## In5Bi2Te (Cm)
r2SCAN+rVV10 results
density: 7.99 g/cm³
energy above competing phases: 46 meV/atom
cohesive energy: 2.67 eV/atom
states at Fermi level: 0.43 per eV per atom

## Y2CuSb4 (P-4m2, #115)
r2SCAN results
density: 6.83 g/cm³
energy above competing phases: 9 meV/atom
cohesive energy: 3.98 eV/atom
states at Fermi level: 0.34 per eV per atom